Calculated properties

ordered Ga$_{0.5}$Al$_{0.5}$N, (11$\bar{2}$0) slab, thickness ≈ 8 Å, In substituted for the outermost Ga by HSE06@PBE → ionisation energy 6.02 eV
TaAs (space group I41md), (100) surface, 3.5 Å film by DFT (r2SCAN) → ionisation energy 4.99 eV
ordered GaAs$_{0.6}$Sb$_{0.4}$ (space group Cm), (010) surface plane, thickness t = 4.2 Å by PBE+D3(BJ) → ionisation energy 4.96 eV
ordered GaTe$_{0.5}$Se$_{0.5}$, freestanding sheet by SCAN (remark: doubtful) → ionisation energy 5.20 eV
Cs2HF (space group R-3m), (11-20) surface, 6.6 Å film by HSE06@PBE → ionisation energy 3.82 eV
AlGaPSb (space group R3m), (11$\bar{2}$0) surface plane, thickness t = 6.2 Å by PBE+D3 → ionisation energy 5.05 eV
β-tellurium trioxide, (11$\bar{2}$0) surface plane, thickness t = 5.1 Å by DFT-PBE → ionisation energy 8.70 eV
CdKSb (space group P4/nmm), (100) surface plane, thickness t = 14.4 Å by DFT (r2SCAN) → ionisation energy 3.33 eV